DFT results

With HSE06 on r2SCAN geometries, we obtain for α-Ga2O3 (R-3c) with Cl on 2.08% of the O sites (1.3×10²¹ cm⁻³) (periodic array of neutral dopants, at the undoped r2SCAN lattice, no spin-orbit coupling) (remark: this method missed its lab check) a Drude effective mass in the c direction of the dopant-free host with the same number of electrons in rigid bands of 0.439 m_0 and an optical effective mass perpendicular to the c axis (undoped host, rigid bands, same electron concentration) of 0.414 m_0.